DFT results

crystal  symmetry  system  lab value  theory  ε_s
w-aluminum nitride  -  P = 9 GPa  AlN (wurtzite, P63mc) at ambient pressure: static permittivity 8.5 (approximate)  DFT-PBE  8.4
MgCdS2  No. 156  in the unit cell of MgCdSe2  -  DFT-PBEsol  9.9
α-quartz silica  -  P = 3 GPa  SiO2 (quartz, P3121) at ambient pressure: static permittivity 4.52  DFT (LDA)  4.9
Al2CS  No. 156  -  -  DFT (LDA)  11.4
HfSiC2  No. 156  -  -  DFT-r2SCAN  15.1
Na2ClBr  No. 166  (10-10) plane strained biaxially by +1%  -  DFT-PBE  7.1
SrBiSbO6  No. 149  P = 15 GPa  -  DFT-PBEsol  12.2
rutile titanium dioxide  -  uniaxial [001] strain of -2.4%  unstrained TiO2 (rutile, P42/mnm): static permittivity 173 (single crystal, along the principal crystal axis)  DFT-r2SCAN  239.1
Sc2Si2O7  P21/m  -  -  DFT-PBEsol  13.6
lithium zinc thiophosphate  No. 82  P = 1 GPa  -  DFT-r2SCAN  7.2
CdZnS2  No. 156  -  -  DFT-PBEsol  9.4
lanthanum yttrium oxide  No. 156  -  LaYO3 (Pnma): static permittivity 29 (film, La2O3 and Y2O3 combined 1:1)  DFT-PBE  24.3
titanium orthosilicate  No. 216  in the unit cell of HfSiO4  Ti0.5Si0.5O2 (alloy): static permittivity 23 (sol-gel film calcined at 600 C, 0.5 kHz to 13 MHz, approximate)  DFT-PBEsol  5.7
CuAu-ordered GaAlN2  -  +4.5% [110]/[001] shear strain  -  DFT-PBEsol  9.4
ScNbN2O  Cmmm  +2% uniaxial strain along [010]  -  DFT-PBE  30.2
gamma-SnF2  P41212  +2% biaxial strain in the (001) plane, other dimensions held  -  DFT-PBEsol  16.7